[ωB97M-V//ωB97X-D3(BJ)] gas-phase protolysis Ru(acac)2(CO)2 + HCOOH → Ru(HCOO)(acac)(CO)2 + Hacac, Hacac: acetylacetone (enol), acac: acetylacetonate (remark: this method missed its lab check on transition metals' reaction enthalpies): enthalpy of reaction at 298 K = 34.9 kJ/mol, molar Gibbs energy change on reaction at 100 °C and a pressure of 1 bar = 26.4 kJ/mol, molar Gibbs energy change on reaction at 200 °C and a pressure of 1 bar = 23.4 kJ/mol, molar Gibbs energy change on reaction at 300 °C and a pressure of 1 bar = 20.4 kJ/mol, molar Gibbs energy change on reaction at 400 °C and a pressure of 1 bar = 17.2 kJ/mol
[PW6B95-D3(BJ)//ωB97X-D3(BJ)] gas-phase ligand exchange Mo((CH3)3CN)2(N(CH3)2)2 + Al(CH3)3 → Mo((CH3)3CN)2(N(CH3)2)(CH3) + Al(N(CH3)2)(CH3)2 (remark: not checked against measurements): enthalpy of reaction at 298 K = -23.4 kJ/mol
[CCSD(T)//ωB97X-D3(BJ)] gas-phase formation of Ta(CH3)2BrCl2 and CH4 from Ta(CH3)3Cl2 and HBr by protonolysis (remark: the same calculation in ωB97M-V missed its lab check on transition metals' reaction enthalpies): enthalpy of reaction at 298 K = -155.1 kJ/mol
[ωB97M-V//ωB97X-D3(BJ)] homogeneous gas reaction in which InCl3 and In(CH3)3 swap ligands to yield In(CH3)Cl2 and In(CH3)2Cl (remark: not checked against measurements): enthalpy of reaction at 298 K = -61.5 kJ/mol, molar Gibbs energy change on reaction at 100 °C and a pressure of 1 bar = -63.8 kJ/mol, molar Gibbs energy change on reaction at 200 °C and a pressure of 1 bar = -64.5 kJ/mol, molar Gibbs energy change on reaction at 300 °C and a pressure of 1 bar = -65.1 kJ/mol, molar Gibbs energy change on reaction at 400 °C and a pressure of 1 bar = -65.7 kJ/mol
[ωB97M(2)//PBE0-D3(BJ)] gas-phase reaction CH2CCHNH2 → CH2CCH + NH2 (remark: not checked against measurements): reaction enthalpy at 298 K = 327.1 kJ/mol
[r2SCAN-D4//ωB97X-D3(BJ)] gas-phase protolysis TaH3Cp2 + CH3OH → TaH3(CH3O)Cp + CpH (remark: the same calculation in ωB97M-V missed its lab check on transition metals' reaction enthalpies): enthalpy of reaction at 298 K = 64.9 kJ/mol
[PW6B95-D3(BJ)//ωB97X-D3(BJ) (ωB97X-V for some structures)] abstraction reaction Ni(dmap)2 + OH -> Ni(CH3N(CH2)CH2CH(CH3)O)(dmap) + H2O (gas phase), dmap: 1-dimethylamino-2-propoxide (remark: the same calculation in ωB97M-V missed its lab check on transition metals' reaction enthalpies; spin-contaminated): enthalpy of reaction at 298 K = -122.2 kJ/mol
[r2SCAN-D4//ωB97X-D3(BJ)] gas-phase abstraction Ir(MeCp)(chd) + O → Ir(cyclo[CH2CHCHCHCHCH])(MeCp) + OH, chd: 1,3-cyclohexadiene (remark: the same calculation in ωB97M-V missed its lab check on transition metals' reaction enthalpies): enthalpy of reaction at 298 K = -82.4 kJ/mol
[ωB97M-V//ωB97X-D3(BJ)] bimolecular oxidative-addition reaction between Pt(CH2CHCH2)2(g) and HBr(g) producing PtH(CH2CHCH2)2Br(g) (remark: this method missed its lab check on transition metals' reaction enthalpies; the path may end in a higher isomer of the product): enthalpy of reaction at 298 K = -4.9 kJ/mol, molar Gibbs energy change on reaction at 100 °C and a pressure of 1 bar = 49.7 kJ/mol, molar Gibbs energy change on reaction at 200 °C and a pressure of 1 bar = 64.7 kJ/mol, molar Gibbs energy change on reaction at 300 °C and a pressure of 1 bar = 79.8 kJ/mol, molar Gibbs energy change on reaction at 400 °C and a pressure of 1 bar = 94.9 kJ/mol
[ωB97M-V//ωB97X-D3(BJ)] bimolecular oxidative-addition reaction between Ru(CH2CHCHCH2)(CO)2(g) and HBr(g) producing RuH(CH2CHCHCH2)Br(CO)2(g) (remark: this method missed its lab check on transition metals' reaction enthalpies; a species has a lower, rearranged form): enthalpy of reaction at 298 K = -123.7 kJ/mol, molar Gibbs energy change on reaction at 100 °C and a pressure of 1 bar = -69.3 kJ/mol, molar Gibbs energy change on reaction at 200 °C and a pressure of 1 bar = -54.6 kJ/mol, molar Gibbs energy change on reaction at 300 °C and a pressure of 1 bar = -40.0 kJ/mol, molar Gibbs energy change on reaction at 400 °C and a pressure of 1 bar = -25.5 kJ/mol
[r2SCAN-D4//ωB97X-D3(BJ)] insertion AlCl3(g) + GeH2(g) → Al(GeH2Cl)Cl2(g) (remark: the bond is only partly broken in the product): enthalpy of reaction at 298 K = -135.4 kJ/mol
[r2SCAN-D4//ωB97X-D3(BJ)] the gas-phase abstraction TaF5 + GeH3 → TaF4 + GeH3F (remark: the same calculation in ωB97M-V missed its lab check on transition metals' reaction enthalpies; strong spin-orbit coupling is left out): enthalpy of reaction at 298 K = 64.0 kJ/mol
[PBE0-D3(BJ)//ωB97X-D3(BJ)] abstraction reaction W(CH3)6 + H → W(CH2)(CH3)5 + H2 in the gas phase (remark: the same calculation in ωB97M-V missed its lab check on transition metals' reaction enthalpies; a species has a lower, rearranged form): enthalpy of reaction at 298 K = -24.1 kJ/mol
[PBE0-D3(BJ)//ωB97X-D3(BJ)] gas-phase protolysis Pt(CH3)2CpCl + HCl → Pt(CH3)CpCl2 + CH4 (remark: the same calculation in ωB97M-V missed its lab check on transition metals' reaction enthalpies): enthalpy of reaction at 298 K = -47.7 kJ/mol
[PW6B95-D3(BJ)//ωB97X-D3(BJ)] gas-phase abstraction Rh(MeCp)(chd) + F → Rh(cyclo[CH2CHCHCHCHCH])(MeCp) + HF, chd: 1,3-cyclohexadiene (remark: the same calculation in ωB97M-V missed its lab check on transition metals' reaction enthalpies): enthalpy of reaction at 298 K = -225.1 kJ/mol
[PW6B95-D3(BJ)//ωB97X-D3(BJ)] gas-phase formation of Hf(OH)4 and HF from Hf(OH)3F and H2O by protonolysis (remark: the same calculation in ωB97M-V missed its lab check on transition metals' reaction enthalpies): enthalpy of reaction at 298 K = 55.2 kJ/mol
[PBE0-D3(BJ)//ωB97X-D3(BJ)] homogeneous gas reaction in which WO(CH3)2F2 and Al(CH3)3 swap ligands to yield WO(CH3)3F and Al(CH3)2F (remark: not checked against measurements): enthalpy of reaction at 298 K = -52.1 kJ/mol
[PBE0-D3(BJ)//ωB97X-D3(BJ)] the gas-phase silylation RuOF4 + SiH2Cl2 → RuO(SiHCl2)F3 + HF (remark: not checked against measurements; a species has a lower, rearranged form): enthalpy of reaction at 298 K = -102.0 kJ/mol
[ωB97M-V//ωB97X-D3(BJ)] gas-phase formation of GeCl2I2 and HCl from GeCl3I and HI by protonolysis: enthalpy of reaction at 298 K = -6.8 kJ/mol, molar Gibbs energy change on reaction at 100 °C and a pressure of 1 bar = -6.8 kJ/mol, molar Gibbs energy change on reaction at 200 °C and a pressure of 1 bar = -6.5 kJ/mol, molar Gibbs energy change on reaction at 300 °C and a pressure of 1 bar = -6.1 kJ/mol, molar Gibbs energy change on reaction at 400 °C and a pressure of 1 bar = -5.8 kJ/mol
[PW6B95-D3(BJ)//ωB97X-D3(BJ)] the gas-phase reaction Al(CH3CH(CH3)O)(CH3)2 + SiCl(OSiH3)3 → Al(CH3CH(CH3)O)(CH3)Cl + Si(CH3)(OSiH3)3, second reactant: a molecular model of a chloride; surface modeled: silica (remark: not checked against measurements; the pair has a much lower bound form, so the molecule may stay on the site instead): enthalpy of reaction at 298 K = -79.5 kJ/mol
[PW6B95-D3(BJ)//ωB97X-D3(BJ)] gas-phase formation of TiH4 and HCl from TiH3Cl and H2 by protonolysis (remark: the same calculation in ωB97M-V missed its lab check on transition metals' reaction enthalpies): enthalpy of reaction at 298 K = 206.1 kJ/mol
[CCSD(T)//ωB97X-D3(BJ)] the gas-phase protolysis HfHF3 + H2 → HfH2F2 + HF (remark: the same calculation in ωB97M-V missed its lab check on transition metals' reaction enthalpies): enthalpy of reaction at 298 K = 220.1 kJ/mol
[ωB97M-V//ωB97X-D3(BJ)] the gas-phase ligand exchange Pt(CH3)2(CO)2 + SiH3N(CH3)2 → Pt(N(CH3)2)(CH3)(CO)2 + SiH3CH3 (remark: not checked against measurements): enthalpy of reaction at 298 K = 58.9 kJ/mol, molar Gibbs energy change on reaction at 100 °C and a pressure of 1 bar = 69.2 kJ/mol, molar Gibbs energy change on reaction at 200 °C and a pressure of 1 bar = 71.8 kJ/mol, molar Gibbs energy change on reaction at 300 °C and a pressure of 1 bar = 74.3 kJ/mol, molar Gibbs energy change on reaction at 400 °C and a pressure of 1 bar = 76.9 kJ/mol
[r2SCAN-D4//ωB97X-D3(BJ)] gas-phase formation of Ti(CH3)(NH2)2Cl and HCl from Ti(CH3)(NH2)Cl2 and NH3 by protonolysis (remark: the same calculation in ωB97M-V missed its lab check on transition metals' reaction enthalpies): enthalpy of reaction at 298 K = 87.3 kJ/mol
[CCSD(T)//ωB97X-D3(BJ)] gas-phase reaction Al(CH3CH(CH3)O)(CH3)2 + HI → Al(CH3CH(CH3)O)(CH3)I + CH4: enthalpy of reaction at 298 K = -159.5 kJ/mol
[PBE0-D3(BJ)//ωB97X-D3(BJ)] gas-phase oxygen atom transfer reaction RhCl(PF3)2 + N2O → RhOCl(PF3)2 + N2 (remark: the same calculation in ωB97M-V missed its lab check on transition metals' reaction enthalpies; a species has a lower, rearranged form): enthalpy of reaction at 298 K = -36.0 kJ/mol
[PBE0-D3(BJ)//ωB97X-D3(BJ)] homogeneous gas reaction in which Ta(CH3)3I2 and Al(CH3)3 swap ligands to yield Ta(CH3)4I and Al(CH3)2I (remark: not checked against measurements): enthalpy of reaction at 298 K = 9.1 kJ/mol
[ωB97M-V//ωB97X-D3(BJ)] gas-phase protolysis Cu(P(CH3)3)(acac) + CH3OH → Cu(P(CH3)3)(CH3O) + Hacac, Hacac: acetylacetone (enol), acac: acetylacetonate (remark: this method missed its lab check on transition metals' reaction enthalpies): enthalpy of reaction at 298 K = 83.2 kJ/mol, molar Gibbs energy change on reaction at 100 °C and a pressure of 1 bar = 74.4 kJ/mol, molar Gibbs energy change on reaction at 200 °C and a pressure of 1 bar = 72.0 kJ/mol, molar Gibbs energy change on reaction at 300 °C and a pressure of 1 bar = 69.8 kJ/mol, molar Gibbs energy change on reaction at 400 °C and a pressure of 1 bar = 67.5 kJ/mol
[ωB97M-V//ωB97X-D3(BJ)] the gas-phase protolysis WOCl2I2 + HI → WOClI3 + HCl (remark: this method missed its lab check on transition metals' reaction enthalpies): enthalpy of reaction at 298 K = 12.3 kJ/mol, molar Gibbs energy change on reaction at 100 °C and a pressure of 1 bar = 11.4 kJ/mol, molar Gibbs energy change on reaction at 200 °C and a pressure of 1 bar = 11.6 kJ/mol, molar Gibbs energy change on reaction at 300 °C and a pressure of 1 bar = 11.8 kJ/mol, molar Gibbs energy change on reaction at 400 °C and a pressure of 1 bar = 12.0 kJ/mol
[ωB97M-V//ωB97X-D3(BJ)] gas-phase reaction Ru(cyclo[CHCHCHCHN])(EtCp) + Si(OH)3(Si(OH)3) → Ru(Si(OH)3)(EtCp) + Si(OH)3(cyclo[NCHCHCHCH]), second reactant: a molecular model of an oxygen vacancy, which is an Si-Si bond; surface modeled: silica (remark: not checked against measurements; the new group bends back onto the metal, which a surface may not allow): enthalpy of reaction at 298 K = 134.9 kJ/mol, molar Gibbs energy change on reaction at 100 °C and a pressure of 1 bar = 129.7 kJ/mol, molar Gibbs energy change on reaction at 200 °C and a pressure of 1 bar = 128.3 kJ/mol, molar Gibbs energy change on reaction at 300 °C and a pressure of 1 bar = 126.9 kJ/mol, molar Gibbs energy change on reaction at 400 °C and a pressure of 1 bar = 125.5 kJ/mol
[PW6B95-D3(BJ)//ωB97X-D3(BJ)] gas-phase protolysis Ru(CH2CHCH2)2(cod) + CH3OH → Ru(CH2CHCH2)(CH3O)(cod) + CH3CHCH2, cod: 1,5-cyclooctadiene (remark: the same calculation in ωB97M-V missed its lab check on transition metals' reaction enthalpies): enthalpy of reaction at 298 K = 57.3 kJ/mol
[PBE0-D3(BJ)//ωB97X-D3(BJ)] abstraction reaction Al(C2H5)3 + O → Al(CH3CH)(C2H5)2 + OH in the gas phase: enthalpy of reaction at 298 K = -50.1 kJ/mol